Pb3SnSeSTe2 in Pm, Pm order with 20% unlike pairs / PBEsol / E − E(Pm order, 40% unlike pairs): -1.723 meV atom⁻¹